Computed values

LaZn2Al2 (space group I4/mmm); r2SCAN; field gradient Vzz (La) 4.50 ×10²¹ V/m²; field gradient's asymmetry (La) 0.00; quadrupole coupling size (La) 22.4 MHz; highest NQR line (La) 4.80 MHz; field gradient Vzz (Zn) -3.75 ×10²¹ V/m²; field gradient's asymmetry (Zn) 0.00
NaAc2InS5 (space group Cmc21); r2SCAN; mean Bader basin volume (Na) 8.7 Å³; mean Bader basin volume (In) 17.4 Å³; mean Bader basin volume (Ac) 24.3 Å³; mean Bader basin volume (S) 29.7 Å³